Simulation summary

Intact adsorbed Hf(OEt)4 on OH-terminated α-cristobalite SiO₂(101) bearing 4.9 single Si–OH groups per square nanometer (adsorbed at an areal density of 0.61/nm²) was studied in r²SCAN on r²SCAN+rVV10 geometries (remark: at best metastable, as a reacted form is lower), where its E_vac(with adsorbate) − E_vac(without adsorbate) equals -0.27 eV. Reacted MeSO3H (split into CH3O3S (on Hf) and H (on O)) on OH-terminated m-HfO₂(1̄11) (terminal OH: 2.3 nm⁻², bridging OH: 2.3 nm⁻²) (adsorbed at an areal density of 0.76/nm²) was studied in r²SCAN on r²SCAN+rVV10 geometries (remark: other products may be lower), where its E_vac(with adsorbate) − E_vac(without adsorbate) equals -0.35 eV. Within r²SCAN on r²SCAN+rVV10 geometries, intact adsorbed AlMe3 on a-Al₂O₃ with F coverage of 7.2 nm⁻² (adsorbed at an areal density of 0.90/nm²) (remark: one small patch, and a learned potential made the glass; the surface is metastable, as it has a lower form; partly dissociated, with a bond stretched by over 18%; at best metastable, as a reacted form is lower; a bond of the surface opens) is found to have an E_vac(with adsorbate) − E_vac(without adsorbate) of -0.80 eV. Within r²SCAN on r²SCAN+rVV10 geometries, reacted AlMe2(OiPr) (split into C4H10AlClO (with Cl from the slab, with no bond to the surface) and CH3 (on Si)) on Cl-terminated Si(100)-(2×1) (one Cl per dimer atom) (adsorbed at an areal density of 0.85/nm²) (remark: other products may be lower) is found to have an E_vac(with adsorbate) − E_vac(without adsorbate) of -0.12 eV. Within r²SCAN on r²SCAN+rVV10 geometries, reacted acetic acid (split into C2H3O2 (on Ga) and H (on O)) on clean (010) surface of β-Ga₂O₃ (adsorbed at an areal density of 0.73/nm²) (remark: the surface is metastable, as it has a lower form; other products may be lower) is found to have an E_vac(with adsorbate) − E_vac(without adsorbate) of -0.88 eV. Within r²SCAN on r²SCAN+rVV10 geometries, intact adsorbed SiCl4 on clean (0001) surface of β-Si₃N₄ (adsorbed at an areal density of 0.67/nm²) (remark: the surface is metastable, as it has a lower form; at best metastable, as a reacted form is lower) is found to have an E_vac(with adsorbate) − E_vac(without adsorbate) of -0.50 eV. Adsorbed atomic O on bare amorphous InGaZnO₄ substrate (adsorbed at an areal density of 0.86/nm²) was studied in r²SCAN on r²SCAN+rVV10 geometries (remark: one small patch, and a learned potential made the glass; a bond of the surface opens), where its E_vac(with adsorbate) − E_vac(without adsorbate) equals 0.01 eV. Within r²SCAN on r²SCAN+rVV10 geometries, the adsorbed product of the step O-H* + Hf(NMe2)4 → O-Hf(NMe2)3* + HNMe2 on AlN(101̄0) with one OH on each surface Al atom and one H on each surface N atom (adsorbed at an areal density of 1.08/nm²) (remark: the surface is metastable, as it has a lower form; the product may have lower forms) is found to have an E_vac(with adsorbate) − E_vac(without adsorbate) of 0.24 eV. The adsorbed product of the step O-H* + Hf(NMe2)4 → O-Hf(NMe2)3* + HNMe2 on hydroxylated monoclinic ZrO₂(1̄11) surface (4.5 bridging OH/nm²) (adsorbed at an areal density of 0.75/nm²) was studied in r²SCAN on r²SCAN+rVV10 geometries (remark: the product may have lower forms), where its E_vac(with adsorbate) − E_vac(without adsorbate) equals -0.23 eV. Reacted acetylacetone (enol) (inserted into a surface Ge-Si bond) on Si₀.₅Ge₀.₅(100) with every Si–Ge dimer saturated by OH (on Si) and H (on Ge), adjacent dimers in a row oppositely oriented (adsorbed at an areal density of 0.82/nm²) was studied in r²SCAN on r²SCAN+rVV10 geometries (remark: one random arrangement of the alloy; other products may be lower), where its E_vac(with adsorbate) − E_vac(without adsorbate) equals -0.01 eV.